Simulation summary

## K2ScSbTe3S (Pm)
HSEsol results
calculated smallest direct gap: 1.968 eV

## SrMgAg2In2 (P-3m1), +1.5% shear strain between [1-100] and [0001]
HISS+SOC results
density of states within about 0.2 eV of the Fermi level: 0.354 states/eV per atom
energy relative to the unstrained cell: 0.303 meV/atom
shear stress: 0.254 GPa

## 3R-MoSe2, -2% uniaxial strain along [11-20]
HSE06+D3 results
mean transverse strain: 0.439 %

## ordered Hg0.25Mg0.75Se0.75Te0.25 (P3m1), +2.4% biaxial strain in the (11-20) plane
PBEsol+D3 results
energy relative to the unstrained cell: 6.075 meV/atom
mean in-plane stress, positive in tension: 1.416 GPa

## AgHg2InSe4 (I-42m)
PET-MAD-S 1.6 (machine-learned potential) results
energy of formation: -0.4 eV/atom

## Ti3S2Te4 (P3m1), at 2 GPa
rVV10 results
lowest optical phonon at the zone centre (negative if imaginary): 26.10 cm⁻¹

## Hf2Ta2CN3 (Cmmm)
HSE06 hybrid DFT results
calculated band gap: 0.0 eV

## FeC2N2SeS (Cm)
r2SCAN+rVV10 results
remark: not the ground state
volume: 17 Å³/atom